First-principles data

Calculations on a single S adatom on Ni(111) with RPBE yield a distance to the nearest Ni atom (at its lowest site) of 2.15 Å, a height above the clean surface's outermost atom (at its lowest site) of 1.62 Å, a Bader charge (at its lowest site) of -0.49 e, a magnitude of its Hirshfeld spin moment (at its lowest site) of 0.09 μB and an energy in the hcp hollow less that in the fcc hollow of 0.050 eV.
With RPBE, we obtain for a Co adatom on a pseudomorphic monolayer of Ni on Co(0001) (remark: the added element's arrangement is assumed) a distance to the nearest Ni atom (at its lowest site) of 2.31 Å, a height above the clean surface's outermost atom (at its lowest site) of 1.77 Å, a Bader charge (at its lowest site) of 0.16 e, a magnitude of its Hirshfeld spin moment (at its lowest site) of 2.21 μB and an energy in the hcp hollow less that in the fcc hollow of -0.052 eV.
Calculations on a Ru adatom on a pseudomorphic monolayer of Ni on Ru(0001) with PBEsol (remark: the adatom is metastable, as it's lower once it enters or rearranges the surface; it's partly embedded in the top layer; the added element's arrangement is assumed) yield a distance to the nearest Ni atom (at its lowest site) of 2.23 Å, a height above the clean surface's outermost atom (at its lowest site) of 0.36 Å, a Bader charge (at its lowest site) of -0.03 e and a magnitude of its Hirshfeld spin moment (at its lowest site) of 0.43 μB.